Mn$_2$CoIn [F$\bar{4}$3m, #216], V$_{Mn}^{0}$ defect (next to 4 Co and 4 Mn), supercell size: 32 atoms by PBEsol+DMFT -> largest screened d-shell local moment in the paramagnetic phase 3.272 μ_B, highest instantaneous on-site magnetic moment of the d electrons 3.495 μ_B
CaV$_2$O$_5$ [P2$_1$/m, #11] by PBEsol+DMFT -> largest screened d-shell local moment in the paramagnetic phase 0.997 μ_B, highest instantaneous on-site magnetic moment of the d electrons 1.579 μ_B
La$_3$FeAl$_3$Si$_2$ [P31m, #157], V$_{Al}^{0}$ defect, supercell size: 27 atoms by PBEsol+DMFT (remark: doubtful: the cells may differ in a second way, such as a distortion that only some of them made, so their differences needn't come from the stated change) -> largest screened d-shell local moment in the paramagnetic phase 1.365 μ_B, highest instantaneous on-site magnetic moment of the d electrons 2.133 μ_B
Ti$_2$VAu [P4$_2$/mmc, #131] by PBEsol+DMFT -> largest screened d-shell local moment in the paramagnetic phase 0.563 μ_B, highest instantaneous on-site magnetic moment of the d electrons 2.064 μ_B
MgNi5P2 [Immm] by PBEsol+DMFT -> largest screened d-shell local moment in the paramagnetic phase 0.085 μ_B, highest instantaneous on-site magnetic moment of the d electrons 0.986 μ_B, QP mass enhancement 1.312
GdFe$_2$B$_2$ [I4/mmm, #139] by PBEsol+DMFT -> largest screened d-shell local moment in the paramagnetic phase 0.439 μ_B, highest instantaneous on-site magnetic moment of the d electrons 1.745 μ_B, QP mass enhancement 1.546
Co [P6/mmm, #191] by PBEsol+DMFT -> largest screened d-shell local moment in the paramagnetic phase 0.804 μ_B, highest instantaneous on-site magnetic moment of the d electrons 1.615 μ_B, QP mass enhancement 2.301
LiZrRhSn [F$\bar{4}$3m, #216], (110) surface, 4.5 Å thin film by PBEsol+DMFT -> largest screened d-shell local moment in the paramagnetic phase 0.051 μ_B, highest instantaneous on-site magnetic moment of the d electrons 1.176 μ_B
V$_3$Al [Pm$\bar{3}$n, #223], Mo$_{Al}$ defect, 1 of 8 replaced by PBEsol+DMFT -> largest screened d-shell local moment in the paramagnetic phase 0.438 μ_B, highest instantaneous on-site magnetic moment of the d electrons 1.939 μ_B
Cu$_2$MoSe$_4$ [P$\bar{4}$2m, #111] by PBEsol+DMFT -> largest screened d-shell local moment in the paramagnetic phase 0.000 μ_B, highest instantaneous on-site magnetic moment of the d electrons 1.754 μ_B
La$_4$Ni$_3$Pb$_4$ [R3, #146], Ni$_{Pb}^{0}$ defect (7-fold site), supercell size: 33 atoms by PBEsol+DMFT -> largest screened d-shell local moment in the paramagnetic phase 0.105 μ_B, highest instantaneous on-site magnetic moment of the d electrons 1.016 μ_B
Cs$_2$KMoCl$_6$ [Fm$\bar{3}$m, #225] by PBEsol+DMFT -> largest screened d-shell local moment in the paramagnetic phase 2.828 μ_B, highest instantaneous on-site magnetic moment of the d electrons 3.010 μ_B